DFT results

[B3LYP-D4/C-PCM] first intermediate in the aqueous cleavage of the Ge-Ge bond of Ge(GeH3)(OH)2-GeH3 (a cluster model of germanium) by OH⁻, 4 further explicit waters, etchant at 1 mol/L, associative path; at this point: adduct: distance between the central Ge and the leaving Ge = 2.450 Å
[B3LYP-D4/C-PCM] second transition state in the aqueous cleavage of the Ge-Ge bond of Ge(GeH3)(OH)2-GeH3 (a cluster model of germanium) by water, 6 further explicit waters, in pure water, direct path with no adduct; at this point: H transfer: distance between the central Ge and the leaving Ge = 5.157 Å, imag. freq. (abs. value) = 1006 cm-1
[B3LYP-D4/C-PCM] the second transition state in the aqueous oxidation of the Ge-Ge bond of Ge(OH)F2-GeH3 (a cluster model of germanium) by peracetic acid, 3 further explicit waters, etchant at 1 mol/L, multistep oxidation; at this point: H transfer: distance between the central Ge and the leaving Ge = 6.785 Å, imag. freq. (abs. value) = 533 cm-1
[B3LYP-D4/C-PCM] intermediate in the aqueous oxidation of the Ge-Ge bond of GeH(OH)2-GeH3 (a cluster model of germanium) by H2O2 with F⁻, 3 further explicit waters, etchant at 1 mol/L, its parts already together, multistep oxidation; at this point: adduct: distance between the central Ge and the leaving Ge = 2.445 Å
[B3LYP-D4/C-PCM] first transition state in the aqueous oxidation of the Ge-Ge bond of Ge(OH)F2-GeH3 (a cluster model of germanium) by HO2⁻, 3 further explicit waters, etchant at 1 mol/L, multistep oxidation; at this point: Ge-O forms and Ge-Ge breaks: distance between the central Ge and the leaving Ge = 2.450 Å, imag. freq. (abs. value) = 48 cm-1